| Formula | Symmetry | Theory | Shear modulus G [GPa] | Elastic modulus (E) [GPa] |
|---|---|---|---|---|
| trigonal ScCu3As2 | P-3m1, trigonal | r2SCAN meta-GGA | 31 | 85 |
| rhombohedral LiPO3NH3 | R3, rhombohedral | r2SCAN meta-GGA | 20 | 49 |
| tetragonal HfPd5Sb2 | I4/mmm, tetragonal | r2SCAN meta-GGA | 21 | 55 |
| MgHg2CdGe2Si2P8 | P-4 | r2SCAN meta-GGA | 40 | 104 |